Task: estimate the r²SCAN result for rutile GeO2 (P42/mnm) with Ti on 4.17% of the Ge sites (1.5×10²¹ cm⁻³) (periodic array of neutral dopants, at the undoped r2SCAN lattice, site symmetry mmm) (remark: not checked against measurements).
Answer: mean nearest-neighbor distance of Ti 1.936 Å, shortest nearest-neighbor distance of Ti 1.928 Å, longest nearest-neighbor distance of Ti 1.953 Å, displacement of Ti from the lattice site 0.00 Å and mean nearest-neighbor distance of the replaced atom in the undoped host 1.888 Å